Calculated properties

Os2Sc in #194, +1% uniaxial strain along [1-100] / DFT (PBE) (remark: doubtful: the k-mesh, or the interpolation on it, may be too coarse) / energy relative to the unstrained cell: 1.073 meV/atom / uniaxial stress, positive in tension: 1.698 GPa
YScAl2N4 in P2/m, -0.5% biaxial strain in the (001) plane / SevenNet-0 (machine-learned potential) / energy relative to the unstrained cell: 0.718 meV/atom / mean in-plane stress, positive in tension: -2.139 GPa
ordered Sc0.6Al0.4N in #12, -4.5% biaxial strain in the (100) plane / DFT (PBEsol) / energy relative to the unstrained cell: 70.01 meV/atom / mean in-plane stress, positive in tension: -25.97 GPa
Rb5CuSe3 in P-62m, +3% biaxial strain in the (11-20) plane, other dimensions held / PET-OMat-S (machine-learned potential) / energy relative to the unstrained cell: 5.146 meV/atom / mean in-plane stress, positive in tension: 0.641 GPa
SnPbCs2I6 in #83, -3.6% biaxial strain in the (001) plane / DFT (PBEsol) / energy relative to the unstrained cell: 14.53 meV/atom / mean in-plane stress, positive in tension: -1.524 GPa
GeSi2 in #119, +1% biaxial strain in the (001) plane, other dimensions held / SCAN / energy relative to the unstrained cell: 2.684 meV/atom / mean in-plane stress, positive in tension: 2.068 GPa
AlIn6As5Sb2 in #8, -0.5% uniaxial strain along [010] / DFT (PBEsol) / energy relative to the unstrained cell: 0.165 meV/atom / uniaxial stress, positive in tension: -0.354 GPa
WSiC2 in #156, -3.6% biaxial strain in the (0001) plane / r2SCAN meta-GGA (remark: doubtful: it includes the strain energy of another functional's geometry) / energy relative to the unstrained cell: 62.87 meV/atom